First-principles data

## Er2ZnGe4 in Amm2
r²SCAN+rVV10 results
energy of formation: -0.54 eV per atom

## CdI2-type GeI2 in P-3m1
optB86b-vdW results
energy of formation: -0.34 eV per atom
experimental value: formation enthalpy = -88.002 kJ/mol, or -0.30403 eV/atom (298 K)